First-principles data

Within r2SCAN+rVV10, orthorhombic PrK$_2$Br$_5$ (space group Pnma) is found to have an elastic shear modulus of 11.8 GPa, a Young's modulus of elasticity of 29.9 GPa, a Poisson's ratio σ of 0.26, a density ρ of 4.07 g/cm^3, a modulus of hydrostatic compression of 20.5 GPa and a universal elastic anisotropy index of 0.38.
trigonal MnLiNaTe$_2$ (space group P3m1) was studied in r2SCAN+rVV10 shifted to the HSE06 gap, where its long-wavelength refractive index equals 2.36, its high-frequency dielectric constant ε$_∞$ equals 5.58, its n at 589 nm equals 2.55, its optical anisotropy Δn in the long-wavelength limit equals 0.031, its optical birefringence at 589 nm equals 0.048 and its direct-transition absorption onset at α = 1 × 10⁴ cm⁻¹ equals 2.76 eV.
Within r²SCAN, Rb2BaCdF6 (space group P21/c) is found to have a F 2p orbital occupancy per atom of 5.8 and a band center ε_2p − E$_{VBM}$ of occupied F states of -1.27 eV.
Within r2SCAN+rVV10, monoclinic U$_2$AcCs$_3$Se$_6$ (space group C2/m) is found to have a net magnetic moment μ of 0.5 Bohr magnetons per atom.
Within r²SCAN, orthorhombic InRh$_2$Y$_6$ (space group Immm) is found to have a Drude plasma energy ħΩ_p of 1.50 eV, an RMS Fermi velocity of 1.79 ×10⁵ m/s, an interconnect figure of merit ρλ of 43.2 ×10⁻¹⁶ Ω m², a minimum plasma frequency of 1.30 eV, a maximum plasma frequency of 1.75 eV and a resistivity–mean free path product along the best axis of 31.2 ×10⁻¹⁶ Ω m².
trigonal PuMn$_2$RbBr$_8$ (space group P$\bar{3}$) was studied in r2SCAN+U, where its average Bader charge of Rb equals 0.90 e, its average Bader charge of Mn equals 1.31 e, its average Bader charge of Pu equals 1.96 e and its average Bader charge of Br equals -0.69 e.
Within r²SCAN, La2Ir4Ga3Al (space group P-4m2) is found to have an E$_f$ of -0.9 eV per atom.
hexagonal V$_6$ScGe$_6$ (space group P6/mmm) was studied in r²SCAN, where its magnitude of the V quadrupole coupling constant equals 7.79 MHz and its position of the highest-frequency peak in the vanadium NQR spectrum equals 1.57 MHz.
Cd2SnSiAs4 (space group I-4) was studied in r2SCAN+rVV10, where its As 4s orbital occupancy per atom equals 1.7, its band center ε_4s − E$_{VBM}$ of occupied As states equals -10.77 eV, its As 4p orbital occupancy per atom equals 4.0 and its band center ε_4p − E$_{VBM}$ of occupied As states equals -2.63 eV.
Within r2SCAN+rVV10, orthorhombic Tl$_2$HF$_3$ (space group Immm) is found to have a DOS effective mass m*$_{DOS}$ (holes) of 4.1 m_0, a valence band effective density of states N$_v$ at room temperature of 2.1e+20 per cm³ and a splitting of the top two valence bands of 0.77 eV.
Within r2SCAN+rVV10, monoclinic NpSe$_2$Cl$_2$ (space group C2/m) is found to have a net magnetic moment μ of 0.0 Bohr magnetons per atom.
Within r²SCAN, stannite copper magnesium tin selenide is found to have an elastic shear modulus of 22.2 GPa, a Young's modulus of elasticity of 59.2 GPa, a Poisson's ratio σ of 0.33, a density ρ of 5.06 g/cm^3, a modulus of hydrostatic compression of 59.4 GPa and a universal elastic anisotropy index of 0.99. Measurements on it find a density of 5.197 g/cm³ (tetragonal, X-ray density).